First-principles data

Crystal; Symmetry; Theory; Result
ZrTeSe; C2/m; HSE06; calculated band gap 0.18 eV
CsLi2TlBr6; P1; r2SCAN+rVV10; distance to the next valence band 0.04 eV